Computed values

crystal; space group; system; method; remark; energy of formation [eV]
Ag3Au12Pd; P4/mmm; neutral Au-site vacancy (site 5 of 5), 32-atom host supercell, chemical potentials taken from the elemental phases; r2SCAN meta-GGA; -; 0.5
PbSnSSe; P2/m; neutral Sn-on-S antisite, 32-atom cell, from the pure elements; LDA+SOC; doubtful: it includes the strain energy of another functional's geometry; 1.9
Ba2CrNbO6; Fm-3m; neutral O vacancy, 40-atom cell, from the pure elements; r2SCAN meta-GGA; not the ground state; 5.9
Cu7Ni2; P-31m; neutral Ni-site vacancy, 27-atom cell, Ni-rich growth conditions; r²SCAN+rVV10; -; 1.3
Y5SiSe5; P-1; neutral Y-site vacancy (site 3 of 3), 33-atom host supercell, chemical potentials taken from the elemental phases; MACE-MPA-0 (machine-learned potential); -; 3.8
SnGe2Si3N8; R3m; neutral Si vacancy, 28-atom cell, from the pure elements; DFT (PBEsol); -; 9.8
AlPd3Pt4; I4/mmm; neutral Al antisite on the Pd site (next to 4 Pd and 8 Pt), 32-atom host supercell, chemical potentials taken from the elemental phases; rev-vdW-DF2; doubtful: it includes the strain energy of another functional's geometry; -2.2
VBaKF6; P3m1; neutral F-site vacancy (site 1 of 2), 27-atom host supercell, chemical potentials taken from the elemental phases; optB88-vdW; doubtful: it includes the strain energy of another functional's geometry; 5.6